Calculated properties

With hybrid DFT (HSE06), we obtain for a substitutional Sn impurity paired with a substitutional N impurity in diamond (C) (charge 0, spin 1/2, about Cs symmetry, nucleus: N with 2 C at 1.41 Å and 1 Sn at 1.85 Å, part of the defect, 2.01 Å from the atom with the most spin) a smallest-magnitude principal value of the ¹⁴N hyperfine tensor of 119 MHz, a nitrogen-14 hyperfine interaction tensor eigenvalue with the middle absolute value of 120 MHz, an A(¹⁴N) principal value (largest in magnitude) of 150 MHz and a core-polarization contribution to the ¹⁴N isotropic hyperfine coupling constant of -7.92 MHz.
Calculations on a N monovacancy paired with Ga on the Al site in wurtzite AlN (space group P6_3mc) (charge 0, spin 1/2, about C1 symmetry, nucleus: N with 4 Al at 1.88 to 1.90 Å, 4.79 Å from the atom with the most spin) with hybrid DFT (HSE06) yield a smallest-magnitude principal value of the ¹⁴N hyperfine tensor of 15.1 MHz, a nitrogen-14 hyperfine interaction tensor eigenvalue with the middle absolute value of 15.2 MHz, an A(¹⁴N) principal value (largest in magnitude) of 20.4 MHz and a core-polarization contribution to the ¹⁴N isotropic hyperfine coupling constant of -1.39 MHz.
Calculations on a F interstitial defect paired with Ge on the Ga site in wurtzite GaN (charge +1, spin 1/2, about C1 symmetry, nucleus: N with 3 Ga at 1.89 to 1.95 Å and 1 F at 2.15 Å, with the most spin) with hybrid DFT (HSE06) (remark: this charge is never the stable one) yield a smallest-magnitude principal value of the ¹⁴N hyperfine tensor of -6.98 MHz, a nitrogen-14 hyperfine interaction tensor eigenvalue with the middle absolute value of -7.14 MHz, an A(¹⁴N) principal value (largest in magnitude) of 110 MHz and a core-polarization contribution to the ¹⁴N isotropic hyperfine coupling constant of -40.0 MHz.
Calculations on P on the Si site paired with Ge on the Si site in beta-Si3N4 (space group P6_3/m) (charge 0, spin 1/2, about C1 symmetry, nucleus: N with 1 P at 1.57 Å, 1 Si at 1.72 Å and 1 Ge at 2.02 Å, 2.02 Å from the atom with the most spin) with hybrid DFT (HSE06) (remark: this charge is never the stable one) yield a smallest-magnitude principal value of the ¹⁴N hyperfine tensor of 113 MHz, a nitrogen-14 hyperfine interaction tensor eigenvalue with the middle absolute value of 113 MHz, an A(¹⁴N) principal value (largest in magnitude) of 129 MHz and a core-polarization contribution to the ¹⁴N isotropic hyperfine coupling constant of -3.04 MHz.
With hybrid DFT (HSE06), we obtain for vanadium on the B site in zincblende BN (charge -1, spin 3/2, about C3v symmetry, nucleus: N with 4 B at 1.56 to 1.59 Å, 3.01 Å from the atom with the most spin, mean of 3 alike) a smallest-magnitude principal value of the ¹⁴N hyperfine tensor of 2.29 MHz, a nitrogen-14 hyperfine interaction tensor eigenvalue with the middle absolute value of 2.35 MHz, an A(¹⁴N) principal value (largest in magnitude) of 2.90 MHz and a core-polarization contribution to the ¹⁴N isotropic hyperfine coupling constant of 0.06 MHz.